Calculated properties

InGaZnO4 (amorphous), Ga atom (bonded to 4 O; 3.01 Å from the defect) at an O vacancy (charge +2; the missing O was bonded to 2 In and 2 Zn; nearest metals Zn at 2.2 Å, In at 2.4 Å, In at 2.4 Å, Ga at 3.0 Å and Zn at 3.5 Å) / DFT (r2SCAN) (remark: such values missed their lab check; a learned potential made the glass; includes a lasting rearrangement of the glass) / ⁷¹Ga C_Q: -11.4 MHz / ηQ: 0.41